First-principles data

Within r2SCAN, an O atom (bonded to 2 In, 1 Ga and 1 Zn; 3.48 Å from the defect) at interstitial H (charge +1; as a hydroxyl; nearest metals Zn at 2.5 Å, In at 2.7 Å, Zn at 2.7 Å, In at 2.8 Å and Zn at 2.8 Å) in amorphous In-Ga-Zn oxide (In:Ga:Zn = 3:1:1) (remark: not checked against measurements; a learned potential made the glass; without the cell's charged background, about 0.2 eV higher per unit of positive charge; with the core hole its sign may differ) is found to have a ΔE_B(O 1s, initial state) with respect to the pristine-film O average of 0.72 eV and an O 1s BE shift (initial state only, same atom, defective minus pristine) of 0.20 eV.

Within r2SCAN-D4//ωB97X-D3(BJ), the gas-phase dissociative electron attachment e⁻ + ZnH(OSiMe3) → ZnH⁻ + OSiMe3 (remark: not checked against measurements) is found to have an E_th (thermochemical, 0 K) of 3.66 eV.

Within LAK on r2SCAN geometries, a Zn atom (bonded to 4 O; 3.86 Å from the defect) at an O vacancy holding one H (charge +1; as H on metal; the missing O was bonded to 4 Zn; nearest metals Zn at 2.0 Å, Zn at 2.0 Å, Zn at 2.0 Å, Zn at 3.0 Å and Zn at 3.4 Å) in amorphous In-Ga-Zn oxide (In:Ga:Zn = 1:1:4) (remark: such values missed their lab check; a learned potential made the glass; the sign means little, as η is near 1) is found to have a ⁶⁷Zn quadrupole coupling C_Q (eQV_zz/h) of 17.0 MHz.

NH3* → NH2* + H* on Ir(211) was studied in RPBE//rev-vdW-DF2 (remark: not checked against measurements), where its ΔE_rxn (species adsorbed separately) equals -0.53 eV.

Pd2Al3 [P-3m1] (D513 structure) was studied in r2SCAN, where its Bader charge of Al (on the site beside 5 Pd and 6 Al) equals 1.74 e, its Bader charge of Pd (on the site beside 8 Al and 3 Pd) equals -2.62 e and its Bader charge of Al (on the site beside 6 Pd and 6 Al) equals 1.77 e.

Within PBE0-D3(BJ)//ωB97X-D3(BJ), the gas-phase ion-pair formation e⁻ + Si(nPr)F3 → SiF3⁻ + nPr⁺ (rearranged) + e⁻ (remark: not checked against measurements) is found to have an E_th (thermochemical, 0 K) of 8.95 eV.

atomic F adsorbed on bare NiAl(110) (coverage 1.08 per nm²) was studied in r2SCAN+rVV10, where its net Bader charge of the adsorbate equals -0.89 e, its adsorbate-induced work-function shift, Δφ equals 0.49 eV and its absolute value of the Hirshfeld magnetic moment on the adsorbate equals 0.00 μ_B.

Sn_{Te} in rhombohedral antimony(III) telluride (6c Wyckoff site, 3 Sb neighbors, mean distance 3.00 Å) was studied in DD-RSH-CAM + a hydrogenic model with r2SCAN's band mass (remark: an unsure finite-size correction; a lower state may be missing; spin-orbit coupling matters here, and is left out; this method missed its lab check), where its (0/1-) thermodynamic transition level above the valence band edge equals 0.00 eV, its (0/1-) thermodynamic transition level below the conduction band edge equals 0.28 eV, its (1-/2-) thermodynamic transition level above the valence band edge equals 0.00 eV and its (1-/2-) thermodynamic transition level below the conduction band edge equals 0.28 eV.